First-principles data

- CuBi (P6_3/m, #176): optB86b-vdW mean atomic volume 22.7 A^3/atom